ScTaMo4 [F-43m] by HSE06 (remark: without LO-TO splitting) → highest zone-center phonon 350 cm⁻¹
ordered Ta0.5Nb2.5In [I4/mmm] by HSE06 → volume 18.7 Å³ per atom
potassium cyanide [Pnma] by PBEsol (remark: without LO-TO splitting) → highest zone-center phonon 2096 cm⁻¹
Sc3InBN5 [Imm2] by PBEsol (remark: doubtful) → electron effective mass 1.60 electron masses